Computed values

DFT-r2SCAN gives Li4TiOsO6 in C2 an average Bader volume per Li atom of 2.9 Å^3, an average Bader volume per Ti atom of 6.9 Å^3, an average Bader volume per Os atom of 11.4 Å^3 and an average Bader volume per O atom of 12.8 Å^3.

DFT-HSE06 gives rhombohedral MgMnIn4Se8 in R3m a calculated lowest direct bandgap of 0.34 eV.

DFT-r2SCAN gives hexagonal Sc3CoRu2Sn3 in P-62m a single-crystal elastic constant C11 of 206 GPa, a single-crystal elastic constant C12 of 121 GPa, a single-crystal elastic constant C13 of 87.7 GPa, a single-crystal elastic constant C33 of 166 GPa and a single-crystal elastic constant C44 of 66.2 GPa.

DFT-r2SCAN gives CsGa(SeO4)2 in C2/m a V_zz(Cs) of -6.69 ×10²¹ V/m², a quadrupole asymmetry parameter for cesium of 0.66, an absolute value of eQV_zz/h at the cesium nucleus of 0.555 MHz, a highest zero-field quadrupole resonance frequency of the Cs nuclei of 0.113 MHz, a V_zz(Ga) of 1.41 ×10²¹ V/m² and a quadrupole asymmetry parameter for gallium of 0.45.

r2SCAN+rVV10 gives monoclinic C4H14Al2N2O10P2 in P21/c a shear elastic modulus of 25.0 GPa, a modulus of elasticity in tension of 61.3 GPa, a Poisson's ratio of 0.22, a ρ_calc of 2.17 g/cc, a bulk modulus under hydrostatic loading of 29.3 GPa and a universal anisotropic index of 1.7.

DFT-r2SCAN predicts that tetragonal CaY2InO in P4/mmm has a DOS(E_F) of 0.40 per eV per atom.

DFT-r2SCAN predicts that orthorhombic TiPdSb in Pnma has an orbital-resolved DOS at E_F for Ti 3d (eV⁻¹ per Ti atom) of 0.95, an orbital-resolved DOS at E_F for Pd 4d (eV⁻¹ per Pd atom) of 0.087, an orbital-resolved DOS at E_F for Sb 5s (eV⁻¹ per Sb atom) of 0.010 and an orbital-resolved DOS at E_F for Sb 5p (eV⁻¹ per Sb atom) of 0.041.

DFT-r2SCAN gives tetragonal La2Pt4Ga3Sb in P-4m2 an absolute value of eQV_zz/h at the antimony nucleus of 154 MHz and a highest zero-field quadrupole resonance frequency of the Sb nuclei of 46.3 MHz.

r2SCAN+U predicts that triclinic Li2Cu2F5 in P-1 has a largest magnetic moment from the spin density integrated over an atomic sphere of 0.51 μB.

DFT-r2SCAN predicts that tetragonal Ti2IrPt in P4/mmm has an ε_2 at 3 eV excluding the intraband (Drude) term of 18 and an ε_2 at 5 eV excluding the intraband (Drude) term of 12.

DFT-r2SCAN predicts that tetragonal Sc2ZrZn3 in P4/mmm has a Re(ε) at 633 nm of 3.7 and an ε″(633 nm) of 21.

DFT-r2SCAN gives monoclinic Y4Ni4In in C2/m a single-crystal elastic constant C44 of 23.4 GPa, a single-crystal elastic constant C55 of 32.2 GPa, a single-crystal elastic constant C66 of 34.9 GPa, a single-crystal elastic constant C15 of 0.1 GPa, a single-crystal elastic constant C25 of -1.4 GPa and a single-crystal elastic constant C35 of -2.9 GPa.

r2SCAN+rVV10 gives rhombohedral TmH2Br in R-3m (remark: 4f levels left out) an E above hull of 0.0 meV/atom and a ρ_calc of 7.05 g/cc.

DFT-r2SCAN gives monoclinic Rh3IrGe4 in Pm a nearest-neighbour bond length d(Rh–Ge) of 2.47 Å and a nearest-neighbour bond length d(Ir–Ge) of 2.48 Å.

DFT-r2SCAN predicts that tetragonal Ti5Nb2Pt in I4/mmm has an unsigned on-site spin magnetic moment (Nb, w/ SOC) of 0.35 μB.

DFT-r2SCAN gives tetragonal La3Mn2N6 in I4/mmm a nearest-neighbour bond length d(Mn–N) of 1.81 Å and a nearest-neighbour bond length d(La–N) of 2.53 Å.

r2SCAN+rVV10 predicts that monoclinic Cs2SiTe2S in C2/m has a rate of change of the band gap with pressure of -32.2 meV/GPa, a calculated derivative of the band gap with respect to ln V of 0.37 eV, a calculated hydrostatic deformation potential of the lowest direct gap (dE/d ln V) of 0.37 eV and a bulk modulus under hydrostatic loading of 11.4 GPa.

DFT-r2SCAN gives monoclinic RbLa2NbO6 in C2/m an absolute value of eQV_zz/h at the niobium nucleus of 70.5 MHz and a highest zero-field quadrupole resonance frequency of the Nb nuclei of 11.8 MHz.

r2SCAN+U+rVV10 predicts that triclinic CsMoH2Br8 in P-1 has a T_C of 12 K, a magnetic ordering temperature in the mean-field approximation of 22 K, an asymptotic Curie temperature of 22 K, a spin-wave bandwidth of 23 meV, a spin-wave stiffness constant D of 47 meV Å² and an exchange stiffness constant A_ex of 0.06 pJ/m.

r2SCAN + SOC predicts that WCr2Ga in P4/mmm has a MCA constant of -6.22 MJ/m³, a magnetocrystalline anisotropy energy of -1.1 meV per magnetic atom and a magnetic polarization J (spin only) of 0.61 T.

r2SCAN+rVV10 predicts that monoclinic InGaS3 in C2/m has an electron effective mass along b of 0.21 mₑ, an effective electron mass at 8° to the c direction of 0.25 mₑ and a m_e* (8° from a*) of 0.30 mₑ.

DFT-r2SCAN predicts that monoclinic Ac2IrO6 in P21/c has a magnetization M of 0.00 μB/atom.

DFT-r2SCAN gives orthorhombic Mg6Rh5Au in Cmmm an optical absorption per unit volume of a small spherical particle in water between 400 and 700 nm of 24 μm²/μm³ and an optical absorption per unit volume of a small spherical particle in water between 700 and 1350 nm of 5.5 μm²/μm³.

DFT-r2SCAN gives orthorhombic Mg2IrZn in Cmcm a density of states at the Fermi energy including spin-orbit interaction of 0.33 per eV per atom and a binding energy per atom relative to free atoms (SOC included) of 3.22 eV atom⁻¹.